Formula  Space group  Case  Functional  Remark  Ionization potential (IP) [eV]  experiment
MgSiO3  C2/m  (001) facet, 16.7 Å film  PBE  -  6.0  -
SnSi3  R3m  (11-20) surface, 4.1 Å film, hydrogen-capped  PBEsol  -  5.0  -
ordered Sn0.5Si0.5O2  P-421m  (100) facet, 8.9 Å film  PBE  -  7.2  -
ordered In0.5Ga0.5P  P3m1  (11-20) facet, 6.0 Å film  HSE06@PBE  -  5.9  -
ScAl3O6  P-3m1  (10-10) facet, 5.4 Å film  HSE06  -  7.6  -
ScAlN2  -  (110) film, about 8 Å thick ({100} on the underlying cubic axes)  LDA  -  3.8  -
ordered GaAs0.5P0.5  Cm  (010) facet, 17.6 Å film  HSE06@PBE  -  5.4  -
GeSb2Se2Te2  -  neutral Se vacancy defect (VSe) (next to 3 Sb) in a sheet, 28-atom cell  LDA  doubtful  6.0  -
CdZn2Te3  I-4m2  (100) facet, 6.6 Å film  r²SCAN  -  5.4  -
CaGaGeH  P3m1  (11-20) facet, 4.2 Å film  LAK  -  4.2  -
PbSnI6  R3  nanosheet, 2 layers  r²SCAN+D3(BJ)  -  6.4  -
HfSnO4  Cmmm  (100) facet, 6.8 Å film  optB88-vdW  -  8.0  -
InGaSe3  R3c  (11-20) facet, 6.8 Å film  PBE  -  5.8  -
GeSiCSn  P3m1  (11-20) facet, 3.7 Å film  PBE  -  4.7  -
In3Al2PAs4  R3m  (11-20) surface, 4.2 Å film  SCAN  -  5.6  -
stishovite (SiO2)  P42/mnm  (110) facet, 8.9 Å film  PBEsol  -  7.7  SiO2 (amorphous): ionisation energy = 9.4 eV